DFT results

r2SCAN+rVV10 gives trigonal iron thiogallate a total magnetic moment per atom of 0.00 μB per atom.
DFT-r2SCAN gives hexagonal LaMgCu intermetallic [P6̄2m] a total magnetic moment per atom of 0.00 μB per atom.
DFT-r2SCAN gives triclinic Ga₂Zn₃Te₂O₁₂ [P1] a total magnetic moment per atom of 0.00 μB per atom.
DFT-r2SCAN gives tetragonal neodymium copper silicide (NdCu₂Si₂) [I4/mmm] (remark: 4f moments left out) a total magnetic moment per atom of 0.00 μB per atom.
r2SCAN+U predicts that orthorhombic rubidium cobalt oxide (Rb₅Co₂O₇) [Fmm2] has a total magnetic moment per atom of 0.07 μB per atom.
r2SCAN+rVV10 predicts that tetragonal LuYPd₂Bi₂ intermetallic [P4̄m2] has a total magnetic moment per atom of 0.00 μB per atom.
DFT-r2SCAN predicts that monoclinic CaBa₅Si₂O₁₀ [C2] has a total magnetic moment per atom of 0.00 μB per atom.
DFT-PBE predicts that full-Heusler SnNi₂Lu has a total magnetic moment per atom of 0.00 μB per atom.
DFT-r2SCAN gives monoclinic AgSiF₆ [P2₁] a total magnetic moment per atom of 0.00 μB per atom.
DFT-r2SCAN predicts that Hg3Se2Cl2 [I213] has a total magnetic moment per atom of 0.00 μB per atom.
DFT-r2SCAN gives hexagonal scandium rhodium silicide (ScRh₆Si₄) [P6̄m2] a total magnetic moment per atom of 0.00 μB per atom.
DFT-r2SCAN gives monoclinic MnK₄O₃I₂ [C2/m] a total magnetic moment per atom of 0.00 μB per atom.
r2SCAN+rVV10 gives NaLi4BaSb3 [P4/mmm] a total magnetic moment per atom of 0.00 μB per atom.
DFT-r2SCAN gives hexagonal lithium zinc arsenide [P6₃mc] a total magnetic moment per atom of 0.00 μB per atom.
DFT-r2SCAN predicts that rhombohedral lithium nickel niobium oxide (Li₃Ni₂Nb₃O₁₂) [R3] (remark: the magnetic order is undecided) has a total magnetic moment per atom of 0.10 μB per atom.
DFT-r2SCAN gives HfClF3 [Pnma] a total magnetic moment per atom of 0.00 μB per atom.